DFT results

Formula & Space group & Case & Method & Remark & Result \\
\hline
monoclinic hafnium oxide & P2$_1$/c & substitutional Nb on the Hf site (NbHf), charge 0, spin 1/2, about C1 symmetry, nucleus: Hf with 7 O at 2.04 to 2.24 Å, 3.41 Å from the atom with the most spin & PBEsol on HSE06 geometries & - & site spin magnetisation (Voronoi-cell integration) 0.010 electrons \\
4H-SiC & P63mc & Cl on C's site next to vanadium (V, which isn't a vacancy) on Si's site, 4H polytype, charge 0, spin 1, on the quasi-cubic site of C and the quasi-cubic site of Si, about Cs symmetry, nucleus: V with 4 C at 1.98 to 2.46 Å and 1 Cl at 2.35 Å, part of the defect and with the most spin & DD-PBE0 on HSE06 geometries & - & site spin magnetisation (Voronoi-cell integration) 1.759 electrons \\
gallium arsenide (GaAs) & - & substitutional Ir on the Ga site (IrGa), charge 0, spin 1, about Cs symmetry, nucleus: Ga with 4 As at 2.45 to 2.46 Å, 4.01 Å from the atom with the most spin, mean of 2 alike & r2SCAN on HSE06 geometries & the ground state is unsure & site spin magnetisation (Voronoi-cell integration) 0.028 electrons \\
germanium (Ge) & - & substitutional Fe atom (FeGe), at the measured lattice, charge -2, spin 2, about D2d symmetry, nucleus: Ge with 1 Fe at 2.40 Å and 3 Ge at 2.44 to 2.45 Å, 2.4 Å from the atom with the most spin, mean of 4 alike & hybrid DFT (HSE06) & - & site spin magnetisation (Voronoi-cell integration) 0.004 electrons; p contribution to the site's PAW-sphere spin magnetisation -0.024 electrons; N$_d$↑ − N$_d$↓ in the atom's PAW sphere 0.006 electrons \\
silicon (Si) & - & In–Se defect pair (InSi–SeSi), charge 0, spin 1/2, about C3v symmetry, nucleus: Si with 4 Si at 2.35 to 2.36 Å, 3.86 Å from the atom with the most spin, mean of 3 alike & DD-PBE0 on HSE06 geometries & probably depends on the cell's size & site spin magnetisation (Voronoi-cell integration) 0.009 electrons \\
hexagonal La2O3 & P-3m1 & Sn on La's site, charge 0, spin 1/2, about C3v symmetry, nucleus: Sn with 4 O at 2.09 to 2.10 Å, part of the defect and with the most spin & hybrid DFT (HSE06) & this charge is never the stable one & site spin magnetisation (Voronoi-cell integration) 0.442 electrons; net s-electron spin within the atom's projector augmented-wave sphere 0.280 electrons; p contribution to the site's PAW-sphere spin magnetisation 0.090 electrons; N$_d$↑ − N$_d$↓ in the atom's PAW sphere 0.012 electrons; atomic f spin population ρ$_f$ (PAW sphere) 0.009 electrons \\
rutile SnO2 & P42/mnm & Sb on Sn's site next to Zn on Sn's site, charge +1, spin 1, about C1 symmetry, nucleus: Sn with 6 O at 2.00 to 2.16 Å, 2.16 Å from the atom with the most spin, mean of 2 alike & r2SCAN on HSE06 geometries & - & site spin magnetisation (Voronoi-cell integration) -0.007 electrons \\
zinc-blende SiGe & F$\bar{4}$3m & Ga–vacancy defect pair (GaSi–VSi), an ordered alloy, charge 0, spin 1/2, about C1 symmetry, nucleus: Si with 4 Ge at 2.38 to 2.40 Å, 2.4 Å from the atom with the most spin & PBEsol on HSE06 geometries & - & site spin magnetisation (Voronoi-cell integration) 0.033 electrons \\
monoclinic zirconia & - & substitutional Cr on the Zr site (CrZr), charge +1, spin 1/2, about C1 symmetry, nucleus: Zr with 7 O at 2.03 to 2.30 Å, 3.13 Å from the atom with the most spin & r2SCAN on HSE06 geometries & - & site spin magnetisation (Voronoi-cell integration) 0.006 electrons \\
HZO (HfZrO$_4$) & Pc & substitutional Co on the Hf site (CoHf), polar orthorhombic phase, Hf and Zr in alternate (001) planes, charge -3, spin 1, about C1 symmetry, nucleus: Co with 3 O at 2.02 to 2.09 Å, part of the defect and with the most spin & PBEsol on HSE06 geometries & - & site spin magnetisation (Voronoi-cell integration) 1.990 electrons \\
HfSiO4 & I41/amd & P on Si's site next to P on Si's site, charge +1, spin 1/2, about C1 symmetry, nucleus: Hf with 8 O at 2.10 to 2.37 Å, 3.52 Å from the atom with the most spin & hybrid DFT (HSE06) & this charge is never the stable one & site spin magnetisation (Voronoi-cell integration) 0.009 electrons; N$_d$↑ − N$_d$↓ in the atom's PAW sphere 0.009 electrons \\
gallium phosphide (GaP) & - & Si–H defect pair (Si$_{\mathrm{Ga}}$–H$_{\mathrm{i}}$), charge +1, spin 1/2, about C3v symmetry, nucleus: Ga with 4 P at 2.35 to 2.36 Å, 5.68 Å from the atom with the most spin, mean of 3 alike & PBEsol on HSE06 geometries & this charge is never the stable one & site spin magnetisation (Voronoi-cell integration) 0.008 electrons \\
aluminum nitride (AlN) & - & Y–Zr defect pair (YAl–ZrAl), charge -1, spin 1, about Cs symmetry, nucleus: Y with 5 N at 2.18 to 2.87 Å, part of the defect, 2.89 Å from the atom with the most spin & DD-PBE0 on HSE06 geometries & sensitive to the k-mesh & site spin magnetisation (Voronoi-cell integration) 0.336 electrons \\
cubic yttrium oxide & - & substitutional Sb on the Y site (SbY), charge +1, spin 1/2, on the Y site with 6 O at a mean 2.28 Å, about C3 symmetry, nucleus: Y with 6 O at 2.24 to 2.36 Å, 3.52 Å from the atom with the most spin, mean of 3 alike & r2SCAN on HSE06 geometries & this charge is never the stable one & site spin magnetisation (Voronoi-cell integration) 0.006 electrons \\
zinc-blende InP & F-43m & P on In's site next to P on In's site, charge -1, spin 1/2, about C1 symmetry, nucleus: P with 2 P at 2.23 to 2.24 Å, part of the defect and with the most spin & hybrid DFT (HSE06) & this charge is never the stable one & site spin magnetisation (Voronoi-cell integration) 0.400 electrons; net s-electron spin within the atom's projector augmented-wave sphere 0.030 electrons; p contribution to the site's PAW-sphere spin magnetisation 0.214 electrons; N$_d$↑ − N$_d$↓ in the atom's PAW sphere 0.003 electrons \\
alpha-alumina & R$\bar{3}$c & N–Si defect pair (NO–SiAl), charge -1, spin 1/2, about C1 symmetry, nucleus: O with 1 Si at 1.76 Å and 3 Al at 1.88 to 2.07 Å, 1.76 Å from the atom with the most spin, mean of 2 alike & r2SCAN on HSE06 geometries & this charge is never the stable one & site spin magnetisation (Voronoi-cell integration) 0.055 electrons \\
β-silicon nitride & P6$_3$/m & C–Hf defect pair (CSi–HfSi), charge -1, spin 1/2, about Cs symmetry, nucleus: Si with 4 N at 1.73 to 1.74 Å, 2.65 Å from the atom with the most spin, mean of 2 alike & DD-PBE0 on HSE06 geometries & - & site spin magnetisation (Voronoi-cell integration) 0.015 electrons \\